Crystal	Space group	Case	Method	Remark	Net spin moment (charge +1) [μB]
monoclinic HfO2	P21/c	Sn on Hf's site next to interstitial F	HSE06	Sn_Hf–F_i(+1) can rearrange into a lower defect; Sn_Hf–F_i(+1) is lower with its parts further apart; Sn_Hf–F_i can rearrange into a lower defect	2